Calculated properties

Calculations on a (110) film of IrCoAl2 (about 10 Å thick) with DFT (LDA) yield a density of electronic states g(E) within roughly 0.2 eV on either side of the Fermi level of 0.473 states/eV per atom and a maximum local spin moment of 0.001 μ_B.
Calculations on Zr3ZnN(110) in Cmcm, orthorhombic (t_film = 6.4 Å) with HSEsol yield a density of electronic states g(E) within roughly 0.2 eV on either side of the Fermi level of 0.767 states/eV per atom.
Calculations on Ba2MgAu6Si in R-3m, rhombohedral with HISS (remark: doubtful) yield a density of electronic states g(E) within roughly 0.2 eV on either side of the Fermi level of 0.323 states/eV per atom.
Calculations on L12 ZrAl3 with DFT-r2SCAN yield a density of electronic states g(E) within roughly 0.2 eV on either side of the Fermi level of 0.436 states/eV per atom and a mean carrier speed at the Fermi energy of 7.483 10⁵ m/s.
With DFT (LDA), we obtain for a (001) slab of Sc2NiAl4Si2 (thickness t ≈ 9 Å (ordered-cell indices), Mg substitution at the outermost Sc sites) (remark: doubtful) a density of electronic states g(E) within roughly 0.2 eV on either side of the Fermi level of 0.288 states/eV per atom.
With r2SCAN+rVV10, we obtain for FePdSb4(010) in P2_1/c, monoclinic (t_film = 6.4 Å) (remark: doubtful: the cells may differ in a second way, such as a distortion that only some of them made, so their differences needn't come from the stated change) a density of electronic states g(E) within roughly 0.2 eV on either side of the Fermi level of 0.412 states/eV per atom.
With DFT-r2SCAN, we obtain for LaAgCuGe2(100) in I-4m2, tetragonal (t_film = 6.4 Å) (remark: doubtful) a density of electronic states g(E) within roughly 0.2 eV on either side of the Fermi level of 0.447 states/eV per atom.
With DFT-r2SCAN, we obtain for Pt2Pd3Zn2(100) in C2/m, monoclinic (t_film = 8.7 Å) a density of electronic states g(E) within roughly 0.2 eV on either side of the Fermi level of 0.808 states/eV per atom.
Calculations on SrRuIrSi2(100) in I-4m2, tetragonal (t_film = 12.5 Å) with DFT (LDA) yield a density of electronic states g(E) within roughly 0.2 eV on either side of the Fermi level of 0.520 states/eV per atom.
Calculations on a (001) slab of ordered Ta0.8Nb0.2C (thickness of about 9 Å, with substitution of the outermost Ta by V) with HISS yield a density of electronic states g(E) within roughly 0.2 eV on either side of the Fermi level of 0.398 states/eV per atom.
Calculations on a (001) slab of ScZnIn2 (~7 Å thick ({0001} of the parent hexagonal lattice), outermost In replaced by Ga) with TM yield a density of electronic states g(E) within roughly 0.2 eV on either side of the Fermi level of 0.599 states/eV per atom.
With DFT-PBEsol, we obtain for the (100) surface of TiAl2 in Pmmn (7.7 Å film) a density of electronic states g(E) within roughly 0.2 eV on either side of the Fermi level of 0.884 states/eV per atom.
With mTASK, we obtain for LaHf2Ir2 in I4/mmm, tetragonal a density of electronic states g(E) within roughly 0.2 eV on either side of the Fermi level of 0.799 states/eV per atom.
With rMS-RPBEl, we obtain for a (010) film of RuPdO4 (about 10 Å thick ({110} on the underlying tetragonal axes)) a density of electronic states g(E) within roughly 0.2 eV on either side of the Fermi level of 0.931 states/eV per atom.
Calculations on Rh8Ni(110) in I4/mmm, tetragonal (t_film = 16.9 Å) with DFT-HSE06 yield a density of electronic states g(E) within roughly 0.2 eV on either side of the Fermi level of 1.033 states/eV per atom.
With HISS, we obtain for Sc3GaO(110) in Cmcm, orthorhombic (t_film = 9.5 Å) a density of electronic states g(E) within roughly 0.2 eV on either side of the Fermi level of 0.451 states/eV per atom.